- GaAgSeS [Pc, no. 7]: AK13 hole mass (harmonic mean over directions) 0.703 m_e
- InRhZrMg [F-43m, no. 216]: MS-B86bl hole mass (harmonic mean over directions) 0.756 m_e
- 3R-indium monoselenide, 2D slab, 3-layer slab: SCAN+rVV10 hole mass (harmonic mean over directions) 3.282 m_e
- ordered GaTe0.5Se0.5 [C2/m, no. 12], 2D slab, layer number N = 1: HSE06+D3(BJ) (remark: doubtful) hole mass (harmonic mean over directions) 2.579 m_e